At the r2SCAN+rVV10 level, Sb4Te3 (R-3m) shows a reflectance at 450 nm of 76 %, a reflectance at 550 nm of 72 %, a reflectance at 633 nm of 71 % and a reflectance at 650 nm of 70 %.